Computed values

Task: estimate the HSE06 on r2SCAN+rVV10 geometries result for a free-standing (011) film of 8 cation layers cut from monoclinic (P21/c) ZrO2 (with 3 × (O replaced by NH) on each face per 38 Å² cell) (remark: this method missed its lab check; sensitive to the arrangement of H; the k-mesh can miss a band edge).
Answer: bulk-referenced ionization potential (average of the two surfaces) 6.25 eV

Task: estimate the one-shot HSE06 on r2SCAN+rVV10 orbitals and geometries result for a polar o-phase (Pca21) Hf0.5Zr0.5O2 (010) film with 6 layers of metal ions and vacuum on both sides (Ps along c, interleaved Hf and Zr atomic layers, nothing adsorbed) (remark: not checked against measurements; the k-mesh can miss a band edge).
Answer: two-surface average ionization energy (IE) 8.14 eV, depth of the conduction band minimum below the vacuum level, averaged over both faces 2.78 eV and calculated energy band gap (counting any surface states) 5.36 eV

Task: estimate the one-shot HSE06 on r2SCAN+rVV10 orbitals and geometries result for a polar o-phase (Pca21) HfO2 (001) film with 4 layers of metal ions and vacuum on both sides (c-axis polarization, 26 Å² cell, 2 H2O added to each surface, 1 H⁺ relocated from the positively poled to the negatively poled surface) (remark: this method missed its lab check; sensitive to the arrangement of H; the k-mesh can miss a band edge).
Answer: bulk-based ionization potential (IP) of the positive polar face 6.85 eV and ionization energy from the bulk VBM at the negative polar surface 6.28 eV